Computed values

β-Li3PO4, ε_[001] = +0.8%, uniaxial by DFT (PBE) -> electron effective mass m* 0.61 m_e
rhombohedral K3SbTe4 in R3c, no. 161, uniaxial [11-20] strain of -2.4%, laterally clamped by PW91 -> electron effective mass m* 0.43 m_e
tetragonal Pb2HfTiO6 in P4mm, no. 99 by DFT (PBE) (remark: doubtful) -> electron effective mass m* 0.98 m_e
monoclinic ordered Hf0.5Zr0.5O2 in Pc, no. 7, at 16 gigapascals by GLLB-SC (remark: doubtful) -> electron effective mass m* 0.99 m_e